1. L12 AuPd3 (Pm-3m), B_i center: DFT (r2SCAN) change of the cell's net moment with one B atom added -3.19 μB
2. AuPd7 (Fm-3m), B_i center: DFT (r2SCAN) change of the cell's net moment with one B atom added -2.49 μB